First-principles data

Zn3HgMg2Se6 in P3m1
functional: PBEsol
formation enthalpy: -0.75 eV per atom

A15 SnMo3
functional: PET-OMat-S (machine-learned potential)
formation enthalpy: 0.07 eV per atom

PdRb2H6 in Fm-3m
functional: MACE-MPA-0 (machine-learned potential)
formation enthalpy: -0.28 eV per atom

MgLa2YN in P4/mmm
functional: r2SCAN
formation enthalpy: -0.35 eV per atom

Ga2MgSc3 in P4/mmm
functional: GAM
formation enthalpy: -0.45 eV per atom

MgFePt2 in P4/mmm
functional: PBEsol
formation enthalpy: -0.48 eV per atom

K2GeCl6 in I4/m
functional: WC
remark: doubtful: it includes the strain energy of another functional's geometry
formation enthalpy: -1.43 eV per atom

W5V3 in Im-3m
functional: optB88-vdW
formation enthalpy: -0.09 eV per atom